Calculated properties

r²SCAN gives C on Si's site next to interstitial H in β-Si3N4 in P63/m (net spin 1 μB at charge 0 and 0 μB at charge -1, in a metastable form at charge 0) (remark: it has rearranged away from the named sites; one charge is never the lowest (negative U); this method missed its lab check) a (0/-) charge transition level above the VBM of 1.20 eV and a (0/-) charge transition level below the CBM of 3.79 eV. B2GP-PLYP-D3(BJ)//ωB97X-D3(BJ) gives the reaction HfF2(NH3)(g) + e⁻ → HfF2⁺(g) + NH3(g) + 2e⁻ (remark: not checked against measurements; the spin-orbit correction may lower a closed shell slightly too much) a thermochemical threshold at 0 K of 8.60 eV.